First-principles data

With RPBE//r²SCAN+rVV10, we obtain for the removal of one surface atom as SiF3(g) on Si(110) bearing one H per top Si atom, following adsorption of 4.8 HF per nm² (surface unit cell of 1.25 nm²) (remark: not checked against measurements; a rebuilt layer, which a real surface needn't reach; an upper bound) an energy cost of removal at the easiest site found, with any ligands abstracted from the surface of 2.33 eV.